Computed values

Q: What does r2SCAN give for a Zn atom (bonded to 4 O at 1.92 to 2.26 Å) in a-InGaZnO4 cooled at a rate of 270 × 10¹² K/s (quenched structure 3, no defects) (remark: such values missed their lab check; a learned potential made the glass)?
A: The C_Q(⁶⁷Zn) is 32.4 MHz and the quadrupolar asymmetry parameter η_Q is 0.14.

Task: estimate the RPBE on r2SCAN+rVV10 geometries result for one Hf atom on free-standing monolayer 1H-MoS2 with O in place of one S of the upper face (remark: the same calculation in r2SCAN+rVV10 missed its lab check).
Answer: transition-state energy for penetration relative to the free atom -0.29 eV and energy at the top of the pass-through path measured from the adatom state on the pristine monolayer 1.64 eV